Simulation summary

PET-MAD (a learned potential) run on S hopping along Si²⁺-O-Si²⁺ at a Si(001)/SiO2 interface, model B (across 18: Si-O-Si 147°) at +6.0% strain finished: energy after the jump minus energy before = 0.109 eV, activation barrier E_a for the diffusion jump = 1.26 eV
PET-MAD (a learned potential, grain ang: 13, relaxed ang: 8) run on Σ5(210) boundary in rhodium with S occupying interstice 1 and C occupying interstice 2 finished: average segregation energy per defect = -0.954 eV, γ_GB = -0.505 J/m², excess free volume = 1.88 Å